DFT results

a MoSi4W(010) slab (Cmmm) (7.8 Å slab) was studied in r2SCAN+rVV10 (remark: doubtful: it includes the strain energy of another functional's geometry), where its surface formation energy equals 2.8 J m-2.